Simulation summary

| Crystal | Symmetry | Method | Remark | Result | experiment |
|---|---|---|---|---|---|
| YbVO4 | I41/amd | PBE+U | - | cell parameter a 7.143 Å; unit-cell parameter c 6.302 Å | a = 7.043, c = 6.248 Å (zircon) |
| Ag6Mo10O33 | P-1 | PBE0 | it relaxed far from the starting structure | cell parameter a 7.508 Å; b-axis lattice constant 9.000 Å; unit-cell parameter c 11.542 Å; α 75.23 deg; lattice angle β 76.08 deg; unit cell angle ∠(a, b) 71.74 deg | - |
| tetragonal LaC2 | I4/mmm | HSEsol | - | cell parameter a 3.903 Å; unit-cell parameter c 6.520 Å | a = 3.935, c = 6.571 Å (α, tetragonal CaC2 type) |
| δ-TaN | Fm-3m | HSEsol | - | cell parameter a 4.356 Å | a = 4.385 Å (NaCl type, prepared at high pressure) |
| α-Ti | P63/mmc | SCAN | - | cell parameter a 2.928 Å; unit-cell parameter c 4.626 Å | a = 2.95, c = 4.68 Å (cph) |
| rock-salt NaCl | Fm-3m | optB86b-vdW | - | cell parameter a 5.615 Å | a = 5.65 Å |
| natrotantite (Na2Ta4O11) | - | HSE06 hybrid DFT | - | cell parameter a 6.197 Å; unit-cell parameter c 36.630 Å | a = 6.198 Å (natrotantite) |
| KClO4 | Pnma | BLYP | - | cell parameter a 9.186 Å; b-axis lattice constant 5.934 Å; unit-cell parameter c 7.540 Å | a = 8.82 Å (oP24, on the paper's own axes) |